According to DFT-r2SCAN, interstitial C in α-Al2O3 [R-3c] (in its lowest form at each charge) (remark: a doubtful state; the supercell may bias an open shell's anisotropy; not checked against measurements) has a minimum principal component of the elastic dipole tensor, charge state -1, Fermi level at the valence band maximum (positive for expansion) of 6.7 eV, a middle of the three eigenvalues of the elastic dipole P, charge state q = -1, Fermi level pinned at the VBM, P > 0 for expansion of 21.8 eV and a highest elastic dipole principal value for the defect with charge -1, Fermi level at the top of the valence band (expansion positive) of 34.0 eV.